Calculated properties

Sc3Zn2Al (P-3m1) / GGA-PBEsol / ΔEf: -0.4 eV atom⁻¹
In2AuAg (Fm-3m) / r2SCAN+SOC (remark: doubtful) / Fermi velocity averaged over the Fermi surface: 11.91 10⁵ m/s
MgYNO (Pmc21) / r²SCAN / static k value: 13
ordered ZnGe0.5Si0.5Sb1.5As0.5 (P1) / HSE / calculated bandgap energy: 0.7 eV
Pb3SnTe4 (lead tin telluride) (C2/m) / LAK (remark: doubtful) / harmonic mean of the directional hole effective masses: 0.153 m₀
LiAg3HfSe4 (lithium silver hafnium selenide) (P-43m) / r²SCAN / harmonic mean of the directional hole effective masses: 0.632 m₀
CuHg2BSe4 (I-4) / GGA-PBEsol / ΔEf: -0.2 eV atom⁻¹
ordered Cd0.25Hg0.25Zn0.5Se (P3m1) / HSE / cell volume per atom: 26 Å^3/atom
Na2PbSnCl6 (sodium lead tin chloride) (R3), -3% uniaxial strain along [0001] / PBE0 / calculated smallest valence-to-conduction band gap at the same k-point: 5.163 eV
VMn3Ga2C2 (vanadium manganese gallium carbide) (P3m1) / GGA-PBEsol / B0: 193 GPa
NaCrTiS4 (sodium chromium titanium sulfide) (Cm) / MACE-MPA-0 (machine-learned potential) (remark: without LO-TO splitting) / highest optical phonon frequency at Γ: 339 cm^-1
intermetallic MoPt2Au2 (P-3m1) / GGA-PBEsol / cell volume per atom: 16 Å^3/atom
intermetallic MgSc2Pd3 (P4/mmm), at 5 GPa / r²SCAN (remark: doubtful) / mean density of states in a window of roughly ±0.2 eV centred on EF: 0.446 states/eV per atom
CsBe4P3 (cesium beryllium phosphide) (P4/mmm) / GGA-PBEsol / lowest ω_opt(Γ) (< 0 if imaginary): 73.73 cm^-1
Sc2PdAl6 (P-3m1) / PET-MAD-S 1.6 (machine-learned potential) / ΔEf: -0.5 eV atom⁻¹
ordered Sc0.5In0.5N (R3m), -0.5% biaxial strain in the (0001) plane / r²SCAN / elastic strain energy: 0.762 meV atom⁻¹ / mean in-plane stress σ∥ (positive = tensile): -1.423 GPa
intermetallic Nb2W5 (R-3m), +1% biaxial strain in the (0001) plane / HSE12s (remark: doubtful: differences from other cells or methods may come from unequal k-meshes, smearings or other settings) / mean in-plane stress σ∥ (positive = tensile): 2.956 GPa
CuGeP2 (I-42d), -1% biaxial strain in the (001) plane / GGA-PBEsol / lowest ω_opt(Γ) (< 0 if imaginary): 97.35 cm^-1
LaPbS2Cl (P21/m) / GGA-PBEsol / ΔEf: -1.6 eV atom⁻¹
intermetallic PtAl3 (Pmmn) / GGA-PBEsol / cell volume per atom: 16 Å^3/atom
PtPd3Ge2Si2 (Amm2) / LAK / mean density of states in a window of roughly ±0.2 eV centred on EF: 0.205 states/eV per atom
AlGa3P2AsSb (Pmm2) / PBEsol+D3(BJ)-ATM+SOC (remark: doubtful) / harmonic mean of the directional hole effective masses: 0.165 m₀
Sc2GaN3 (I4/mmm), -1% biaxial strain in the (001) plane / HLE16 / calculated smallest valence-to-conduction band gap at the same k-point: 0.830 eV
intermetallic TaIr2Ga (I4/mmm) / GGA-PBEsol / B0: 279 GPa